Calculated properties

gas-phase dissociation Cu(acac)(NCMe) → Cu(acac) + MeCN, NCMe: acetonitrile, acac: acetylacetonato by B2GP-PLYP-D3(BJ)//ωB97X-D3(BJ) (remark: not checked against measurements) → dissociation energy at 0 K 1.25 eV
elementary step Si2H6(ads) + F(ads) → SiH3SiH2(ads) + HF(ads) on tetragonal MoSi2(112) with Si termination by harmonic transition-state theory on rev-vdW-DF2 (remark: this method missed its lab check on barriers; a lower path, on which other bonds change too, may exist) → log10 of the forward rate coefficient in s⁻¹ per surface site at 200 °C, for unit coverages of the reactants -6.8, log10 of the forward rate coefficient in s⁻¹ per surface site at 300 °C, for unit coverages of the reactants -3.5, log10 of the forward rate coefficient in s⁻¹ per surface site at 400 °C, for unit coverages of the reactants -1.2, log10 of the reverse rate constant in s⁻¹ at 300 °C, per site at unit coverages 3.3
gaseous MoF2⁻, anion of: molybdenum difluoride by ωB97M-V//ωB97X-D3(BJ) (remark: a ground state's spin is unsure) → spin multiplicity of the ground state 6
an O vacancy near the interface of HfO2/SiO2 on Si0.75Ge0.25(001) strained to Si, 0.3 Å into the Si0.75Ge0.25 from interface 1, the upper (001) face of Si0.75Ge0.25 against SiO2, total charge 0, reaction: among the atoms of Si-Si + HCl, a step that breaks Si-Si and O-H and forms Si-H and Si-H by r2SCAN meta-GGA (remark: one path at one site in one model; a more direct path may be much lower; only H's modes are counted; not checked against measurements) → ZPE correction to the forward barrier (H) -0.146 eV, zero-point energy contribution to the forward reaction barrier for deuterium -0.103 eV, ΔE_ZPE,rev (H) -0.061 eV, ΔE_ZPE,rev (D) -0.043 eV, zero-point energy contribution to ΔE of reaction, with hydrogen -0.085 eV, ΔE_ZPE (reaction, D) -0.060 eV
dicobalt hexacarbonyl tert-butylacetylene adsorbed on bare Si(100), with buckled dimers (p(2×2)), molecular adsorption, coverage 0.42 nm⁻² by r²SCAN+rVV10 (remark: partly dissociated, with a bond stretched by over 18%) → shortest adsorbate–surface Co–Si distance 2.40 Å, shortest adsorbate–surface C–Si distance 1.85 Å, shortest adsorbate–surface O–Si distance 1.74 Å, largest Co-C bond length change upon adsorption 1.042 Å, largest C-O bond length change upon adsorption 0.207 Å, largest change in Co-Co bond length on adsorption 0.150 Å
wurtzite ZnO with 8.33% of the anions replaced by Se, relaxed lattice, Zn48O44Se4 simulation cell by r²SCAN+rVV10 → mean basal-plane Born effective charge of Zn (⊥ c) 2.10 e, mean Born dynamical charge of Zn along [0001] or [001] (c axis) 2.20 e, mean basal-plane Born effective charge of O (⊥ c) -2.17 e, mean Born dynamical charge of O along [0001] or [001] (c axis) -2.23 e, mean basal-plane Born effective charge of Se (⊥ c) -1.34 e, mean Born dynamical charge of Se along [0001] or [001] (c axis) -1.87 e
interstitial Cu atom in organosilicate glass (SiCOH) with one methyl per three Si atoms, charge 0 e, most stable site in each amorphous cell, cell-averaged by r2SCAN meta-GGA (remark: this method missed its lab check; the glass is a bond-switching model) → shortest Cu–X distance (X = any atom) 1.90 Å
gas-phase dissociative electron attachment e⁻ + TeCl(OMe) → TeCl + OCH3⁻ by CCSD(T)//ωB97X-D3(BJ) (remark: not checked against measurements) → reaction threshold energy from thermochemistry at 0 K 0.76 eV